{"compound": "intermetallic NiFe", "space_group": "Fmmm", "method": "MEAM (force field)", "energy per atom referenced to the Pmmn atomic arrangement [meV per atom]": -14.99}
{"compound": "HZO", "space_group": "I4̄2m", "method": "DFT (LDA)", "energy per atom referenced to the Pmmn atomic arrangement [meV per atom]": -0.212}
{"compound": "intermetallic PtInSn", "space_group": "I4̄m2", "method": "WC", "remark": "doubtful: it includes the strain energy of another functional's geometry", "energy per atom referenced to the Pmmn atomic arrangement [meV per atom]": -10.12}